Simulation summary

| compound | space group | system | theory | remark | result |
|---|---|---|---|---|---|
| SiCl3N(CH3)2 adsorbed on Si-terminated CoSi2(111) | - | - | rev-vdW-DF2 | - | C-N bond length within the adsorbate 1.47 Å; N-Si bond length within the adsorbate 1.73 Å; longest Si-Cl bond length within the adsorbate 2.06 Å |
| Hf0.5Zr0.5O2 in space group Pca2₁ (No. 29) | - | in-plane cell vectors of the polar phase's (111) plane scaled by +2% biaxial strain, own orientation of lowest energy, one special quasi-random Hf16Zr16O64 cell | r²SCAN | not checked against measurements | shortest edge of the pseudocubic cell 5.093 Å; middle edge of the pseudocubic cell 5.110 Å; longest edge of the pseudocubic cell 5.317 Å |
| bare (0001) face of ruthenium | - | (cyclopentadienyl)tris(dimethylamido)hafnium adsorbed on a full inhibitor layer of trimethylamine (bound by NMe3 → C3H8N* + ½ H2; 3.2 per nm²), surface cell area 1.57 nm² | transition-state theory on r2SCAN+rVV10 | not checked against measurements; with estimated vibrations | Arrhenius activation energy of molecular desorption (250 °C) 0.76 eV; log10 of the prefactor of molecular desorption in s⁻¹ (250 °C) 19.1; log10 of the rate constant of molecular desorption in s⁻¹ (150 °C) 10.0; log10 of the rate constant of molecular desorption in s⁻¹ (250 °C) 11.8; log10 of the rate constant of molecular desorption in s⁻¹ (350 °C) 12.9 |
| lone Y atom on free-standing graphene with a triangular tetravacancy (central C and its three neighbours missing) singly H-terminated at its 6 rim sites | - | - | r2SCAN+rVV10 | this method missed its lab check | binding energy (at its deepest site, against the free atom, positive if bound) 3.67 eV; energy relative to the free atom (at the transition state for passing through) -3.22 eV; energy relative to bulk Y (at its deepest site) 0.67 eV; energy relative to bulk Y (at the transition state for passing through) 1.11 eV; energy relative to an adatom on the pristine sheet (at its deepest site) -1.92 eV; energy relative to an adatom on the pristine sheet (at the transition state for passing through) -1.47 eV |
| Si(100)-(2×1), with one OH and one H on each dimer, and every OH on the same side of the row | - | band of the Hf-O stretch of O bonded to Hf and Si (mixed with the motion of the slab's own bonds; one mode per cell) at the reacting site after the step O-H* + Hf(NEtMe)4 → O-Hf(NEtMe)3* + HNEtMe, 1.2 nm² cell | rev-vdW-DF2 | not checked against measurements; the product may have lower forms | infrared intensity (per cell, field normal to the surface) 6.9 km/mol |
| m-ZrO2(-111) fluorinated to 18.0 F per nm² | - | ligand transfer F* + GeCl4 → Cl* + GeFCl3, which hands Cl to a top Zr atom (originally bonded to 5 F and 3 O), 1.33 nm² supercell | ωB97M-V//r2SCAN+rVV10 | r2SCAN+rVV10 missed its lab check on barriers; a higher saddle may lie on the way; the starting site has a lower form; the surface is metastable, as it has a lower form | activation barrier (from the adsorbed state) 0.79 eV; transition-state energy (relative to the separated reactants) 0.26 eV; reverse barrier (from the adsorbed products) 0.08 eV; overall barrier (largest rise from any state to a later one, desorption included) 1.02 eV |
| low-density amorphous structure of InGaZnO4 at 5.53 grams per cubic centimetre | - | O atom (bonded to 1 In and 2 Ga at 1.86 to 2.17 Å), defect-free, melt-quenched sample 2 | r2SCAN with semicore states | such values missed their lab check; a learned potential made the glass | quadrupole coupling C_Q of ¹⁷O 3.62 MHz |
| amorphous Ta2O5 with 4.7 OH per nm² | - | reaction O-H* + Hf(NMe2)4 → O-Hf(NMe2)3* + HNMe2 (Hf(NMe2)4 = tetrakis(dimethylamido)hafnium) at a full inhibitor layer of bis(dimethylamino)dimethylsilane (bound by SiMe2(NMe2)2 + H* → SiC4H12N* + C2H7N; 3.1 per nm²), less one molecule per cell,, 1.27 nm² cell | rev-vdW-DF2//r2SCAN+rVV10 | not checked against measurements; from a constrained structure, not a true saddle; one patch of a glass that a learned potential made; the slab has a lower form | transition-state energy (relative to the separated reactants) -0.37 eV; activation barrier (from the adsorbed state) 0.27 eV |
| the reaction MoBr4(g) + 2 HCHO(g) → Mo(s) + 2 CO(g) + 4 HBr(g) | - | - | r2SCAN+rVV10//rev-vdW-DF2 | this method missed its lab check, putting depositions too far uphill | electronic reaction energy 2.15 eV; reaction free energy with each gas at 1 bar (200 °C) -0.03 eV; reaction free energy with each gas at 1 bar (300 °C) -0.41 eV; reaction free energy with each gas at 1 bar (400 °C) -0.78 eV |
| monoclinic (P21/c) ZrO2 with Y on 6.25% of the cation sites, Si on 3.12% of the cation sites and compensating vacancies on 1.56% of the O sites | - | stress-free, one quasi-random Zr29Y2SiO63 cell | GGA-PBEsol | not checked against measurements | theoretical band gap (counting any defect levels) 3.71 eV |
| Cl_Se substitutional impurity in free-standing monolayer SnSe with a puckered honeycomb lattice | - | - | dielectric-dependent range-separated hybrid r2SCAN | the same atoms are lower as another defect; such values missed their lab check | transition level above valence band (+1/-1) 1.47 eV; transition level below conduction band (+1/-1) 0.73 eV; transition level relative to the vacuum level (+1/-1) -3.62 eV |
| (2×2) phase of fcc-site O on Ir(111) at 1/4 ML coverage | - | P atom (bonded to 3 H, and to Ir of the surface) of intact adsorbed PH3, at a coverage of 0.98/nm² | PBEsol ΔSCF on r2SCAN+rVV10 geometries | not checked against measurements; at best metastable, as a reacted form is lower | core-level P 2p3/2 binding-energy shift (relative to P bonded to 3 H in gaseous PH3, after adding the adsorbate-free surface's work function) -0.69 eV |
| gas-phase dissociative ionization e⁻ + TaCl4(OEt) → TaCl4⁺ + OEt + 2 e⁻ | - | - | B2GP-PLYP-D3(BJ)//ωB97X-D3(BJ) | not checked against measurements; a structure keeps a stray imaginary mode | thermochemical threshold energy at 0 K 11.31 eV |
| a 3-layer stack of H-MoTe2 in AbA BcB AbA stacking | - | sites lettered from the bottom, anions in capitals, doped by two symmetric gates, carriers at 300 K, atoms held fixed | rev-vdW-DF2 with spin-orbit coupling | not checked against measurements | share of the carriers on layer 1 from the bottom with 0.3×10¹³ holes per cm² 0.15; share of the carriers on layer 2 from the bottom with 0.3×10¹³ holes per cm² 0.71; share of the carriers on layer 3 from the bottom with 0.3×10¹³ holes per cm² 0.15; share of the carriers on layer 1 from the bottom with 0.3×10¹³ electrons per cm² 0.30; share of the carriers on layer 2 from the bottom with 0.3×10¹³ electrons per cm² 0.39; share of the carriers on layer 3 from the bottom with 0.3×10¹³ electrons per cm² 0.30 |
| Cu3Al | Pmmn | aluminum vacancy (VAl), a < b setting | RPBE + defect scattering theory | not checked against measurements | residual resistivity in the dilute limit (averaged over directions) 6.55 μΩ cm per at.% |
| the reaction CH3NH2* → CH2NH2* + H* on Ni/Si-terminated NiSi(111) | - | - | rev-vdW-DF2 | a much lower path may exist | C-H distance in the transition state (breaking bond) 2.60 Å; magnitude of the transition state's imaginary frequency (rigid slab) 60 cm-1; net Bader charge on the adsorbate in the transition state -0.15 e; zero-point correction to the forward barrier -0.20 eV |